Computed values

Formula & Case & Method & Remark & Result \\
\hline
α-cristobalite SiO2(101) with 4.9 Si-H groups per nm² & surface Si atom (bonded to 3 O, and to O of the adsorbate; 0.5 Å below the adsorbate-free surface's top heavy atom) beside reacted acetic acid (turned into C2H5O2 (with H from the slab, on Si)), coverage 0.61 per nm² & HSE06 ΔSCF on r2SCAN+rVV10 geometries & its lab check passed, but had no case like this; other products may be lower & binding energy Eb of the silicon 2p3/2 level with respect to the vacuum level of the surface without adsorbates (calibrated to one measured line) 108.17 eV; ΔEB(Si 2p3/2) relative to the substrate line -0.18 eV \\
bare β-Si3N4(0001) & Si atom (bonded to 4 O, and to N of the surface) of intact adsorbed Si(OEt)4, coverage 0.67 per nm² & HSE06 ΔSCF on r2SCAN+rVV10 geometries & its lab check passed, but had no case like this; the surface is metastable, as it has a lower form; partly dissociated, with a bond stretched by over 18% & binding energy Eb of the silicon 2p3/2 level with respect to the vacuum level of the surface without adsorbates (calibrated to one measured line) 108.66 eV; ΔEB(Si 2p3/2) relative to the substrate line 1.85 eV \\
bare C54-phase TiSi2(001) & surface Si atom (bonded to 2 Si and 4 Ti, and to W of the adsorbate; 0.1 Å above the adsorbate-free surface's top heavy atom; one of 2 alike) beside reacted WCl6 (split into Cl3W (on Si and Ti) and 3 × Cl (on Ti)), coverage 0.64 per nm² & RPBE ΔSCF on r2SCAN+rVV10 geometries & its lab check passed, but had no case like this; the thin slab distorts; the surface is metastable, as it has a lower form; other products may be lower & Si 2p3/2 core-level binding energy relative to EF (calibrated against one experimental peak) 98.97 eV; ΔEB(Si 2p3/2) relative to the substrate line -0.11 eV \\
buckled-dimer Si0.5Ge0.5(100)p(2×2) surface without adsorbates & surface Si atom (bonded to 2 Si and Ge, and to N of the adsorbate; 0.7 Å below the adsorbate-free surface's top heavy atom) beside intact adsorbed NH3, coverage 0.82 per nm² & HSE06 ΔSCF on r2SCAN+rVV10 geometries & one random arrangement of the alloy & binding energy Eb of the silicon 2p3/2 level with respect to the vacuum level of the surface without adsorbates (calibrated to one measured line) 104.95 eV; ΔEB(Si 2p3/2) relative to the substrate line 0.72 eV \\
adsorbate-free Cu (111) facet & Si atom (bonded to 3 O and C) of intact adsorbed SiPh(OMe)3, coverage 0.67 per nm² & r2SCAN ΔSCF on r2SCAN+rVV10 geometries & its lab check passed, but had no case like this & Si 2p3/2 core-level binding energy relative to EF (calibrated against one experimental peak) 102.43 eV \\
bare Si(111) reconstructed 2×2 with adatoms and rest atoms & surface Si atom (bonded to 4 Si, and to Cl of the adsorbate; 0.1 Å above the adsorbate-free surface's top heavy atom) beside intact adsorbed HfCl4, coverage 0.65 per nm² & PBEsol ΔSCF on r2SCAN+rVV10 geometries & its lab check passed, but had no case like this; the real surface's full reconstruction is left out; partly dissociated, with a bond stretched by over 18%; at best metastable, as a reacted form is lower & binding energy Eb of the silicon 2p3/2 level with respect to the vacuum level of the surface without adsorbates (calibrated to one measured line) 105.12 eV; ΔEB(Si 2p3/2) relative to the substrate line 0.90 eV \\
fluorinated monoclinic HfO2(001), with 7.6 bridging F per nm² & Si atom (in C6H15O3Si; bonded to 3 O, and to O of the surface) of reacted Si(OEt)4 (split into C6H15O3Si (on Hf and O) and C2H5O (on Hf)), coverage 0.95 per nm² & PBEsol ΔSCF on r2SCAN+rVV10 geometries & its lab check passed, but had no case like this; one of several forms of this termination; the surface is metastable, as it has a lower form; other products may be lower & binding energy Eb of the silicon 2p3/2 level with respect to the vacuum level of the surface without adsorbates (calibrated to one measured line) 108.17 eV \\